At the RPBE on r²SCAN geometries level, indium interstitial migration in Ni3Si (Pm-3m) (remark: not checked against measurements; a lower, disordered structure isn't counted) shows an activation energy for migration in three dimensions of 1.81 eV and a formation energy of the highest transition state for In migration, referenced to bulk In of 6.43 eV.